Formula  Symmetry  Case  Functional  Result
orthorhombic NiIrSi2 (100)  Pmn2_1  5.2 Å thin film  vdW-DF-cx  electronic density of states near the Fermi level (within about 0.2 eV) 0.441 states/eV per atom
dolomite-type MgCdC2O6  R-3  Al substituting for C, 1 in 8  PBEsol  total magnetization of the cell 1 Bohr magnetons; highest spin magnetic moment among all atomic sites 0.138 Bohr magnetons
Mg3Zn2CdTe6  P31m  (10-10) surface, 20.1 Å film  PBE0@PBE  E_vac − E_CBM 3.19 eV
monoclinic TaSn3Se8  P2/m  Sn_i^{×}, 24-atom host supercell  PBE+D3(BJ)  greatest distance moved by any host atom 0.337 Å